DFT results

| compound | space group | case | functional | remark | result |
|---|---|---|---|---|---|
| YAu | Cmcm | r2SCAN structure, axes a < c < b | HSE06 + Boltzmann transport with a constant mean free path | not checked against measurements | [ρ(B) − ρ(0)]/ρ(0) (orbital, B ⊥ J, mean of three axes, Bλ = 100 T nm) 1.5 %; [ρ(B) − ρ(0)]/ρ(0) (orbital, B ⊥ J, mean of three axes, Bλ = 1000 T nm) 43 %; orbital Δρ/ρ (B ∥ I, three-axis average, Bℓ = 100 T nm) 0.79 %; orbital Δρ/ρ (B ∥ I, three-axis average, Bℓ = 1000 T nm) 19 % |
| gaseous GaBr2 | - | name: gallium dibromide | PBE0-D3(BJ)//ωB97X-D3(BJ) | not checked against measurements | vertical ionization energy 8.88 eV; adiabatic ionization potential 7.86 eV; electron affinity at the fixed neutral geometry 2.39 eV; EA (adiabatic) 3.03 eV; anion VDE 3.52 eV |
| amorphous InGaZnO4 with an OH coverage of 6.9 nm⁻² | - | etch step HCl(g) → Cl (on 1 Ga) + H (on 1 O) (HCl splitting its H-Cl bond, starting over Zn and O), surface unit cell of 1.16 nm² | ωB97M-V//r²SCAN+rVV10 | not checked against measurements; one patch of a glass that a learned potential made; other bonds change too; the surface is metastable, as it has a lower form | relative energy of the most energetically favourable product found for the same dissociation (separated reactants taken as zero, bonding possibly unlike that in the equation) -1.73 eV |
| SiO2 on (111)-oriented Si | - | O vacancy (charge 0; 2.2 Å into the amorphous SiO2 from the interface; nearest its centre are Si at 1.3 Å, Si at 1.4 Å and O at 2.2 Å) in a stack | PBEsol on HSE06 geometries | atoms' shifts narrowly missed their lab check; one small model of the interface | defect-induced O 1s BE shift without final-state effects (mean of 2 atoms 2.6 Å from the defect center) -0.09 eV; initial-state shift in the 1s binding energy of one oxygen atom caused by the defect centered 2.7 Å away 0.12 eV; initial-state Si 2p core-level shift (CLS) in binding energy due to the defect for a single atom at 3.2 Å from its centre (lower in value of 2 inequivalent sites there) -0.10 eV; defect-induced chemical shift of the silicon 2p binding energy (initial state, one atom, higher-valued of 2 environments at 3.2 Å from the defect centre) 0.06 eV; initial-state shift in the 1s binding energy of one oxygen atom caused by the defect centered 3.3 Å away 0.00 eV; initial-state shift in the 2p binding energy of one silicon atom caused by the defect centered 3.4 Å away 0.01 eV |
| a single Rh adatom on Rh(111) with Ir in a quarter of its top layer | - | - | RPBE | not checked against measurements; the added element's arrangement is assumed | hopping barrier along the easiest diffusion direction 0.419 eV |
| dried amorphous SiO2, with strained, exposed Si and 1.4 free OH per nm² | - | Al atom (in C4H10Al; bonded to 2 C, and to O of the surface) of reacted AlEt3 (split into C4H10Al (on O) and C2H5 (on Si)), coverage 0.69 per nm² | HSE06 ΔSCF on r²SCAN+rVV10 geometries | not checked against measurements; one small patch, and a learned potential made the glass; the surface is metastable, as it has a lower form; other products may be lower | Al 2p3/2 binding energy shift with respect to Al bound to 3 C in gas-phase triethylaluminum 0.50 eV |
| S substituting for Ni at the coincidence interface of Pnma NiSi(010) with Ta-terminated WC-type TaN(0001) | - | most stable site, one solute atom per 1.42 nm², matched at 5:19 surface cells, rotated by 7.4°, TaN strained by 3.5% and -3% | r²SCAN | an idealized interface, with no sites tried inside the TaN | r_min(S–Ni) measured from the solute 2.21 Å; r_min(S–Ta) measured from the solute 2.38 Å; r_min(S–Si) measured from the solute 2.73 Å; Bader partial charge of the S impurity atom -1.04 e; volume of the Voronoi polyhedron around the S solute 14.4 Å3 |
| clean (110) surface of RuAl | - | C atom (bonded to 2 H and 2 C; one of 2 alike) of intact adsorbed (benzene)(1,3-cyclohexadiene)ruthenium, adsorbed at a surface density of 1.00 × 10¹⁴ per cm² | RPBE ΔSCF on r²SCAN+rVV10 geometries | not checked against measurements; partly dissociated, with a bond stretched by over 18%; at best metastable, as a reacted form is lower; the hole is probably overscreened in this small cell; a charge-transfer final state, so the main line may lie higher | core-level C 1s binding-energy shift (relative to C bonded to 2 H and 2 C in gaseous Ru(C6H6)(chd), after adding the adsorbate-free surface's work function) 0.36 eV |
| Mo(110) with adsorbed CHCHC(O)CCHC | - | - | optB88-vdW//rev-vdW-DF2 | the same calculation in rev-vdW-DF2 missed its lab check | formation energy referenced to gas-phase CH4, H2O and H2 4.80 eV |
| amorphous Si3N4 with 4.3×10¹⁴ cm⁻² NH2 and 4.3×10¹⁴ cm⁻² NH | - | reaction [C2H3O2]* + Ru(tmm)(CO)3 → [C2H3O2]Ru(tmm)(CO)2* + CO (Ru(tmm)(CO)3 = tricarbonyl(trimethylenemethane)ruthenium) at a full inhibitor layer of acetic acid (bound by AcOH + NH2* → C2H3O2* + NH3; 4.3 per nm²), less one molecule per cell,, cell footprint 1.16 nm², gas pressure set to 10 Pa | transition-state theory on optB88-vdW//r²SCAN+rVV10 | not checked against measurements; an unconfirmed saddle; its edge-sharing tetrahedra may be unusually reactive; one patch of a glass that a learned potential made; the slab has a lower form; with estimated vibrations | log10[k(250 °C)/s⁻¹] for the adsorbed precursor state reacting -2.2 |
| homogeneous gas-phase protolytic reaction between HfCl4 and HI producing HfCl3I and HCl | - | - | ωB97X-D3(BJ) | - | entropy change from separated reactants to the transition state on the singlet potential energy surface at 298 K and 1 bar -133.4 J/(mol K); ZPE contribution to ΔH‡ relative to the separated reactants on the singlet surface -2.6 kJ/mol |
| Ir(CH3C(O)CC(CH3)O)(CO)2 adsorbed on Ir(111) precovered with 5.0 O per nm² | - | 1.61 nm² cell | optB88-vdW//rev-vdW-DF2 | the same calculation in rev-vdW-DF2 missed its lab check on clean surfaces | formation energy relative to Ir(s), CH4(g), H2O(g) and H2(g) 7.12 eV; adsorption energy difference from the bare surface (positive if weaker) 0.37 eV |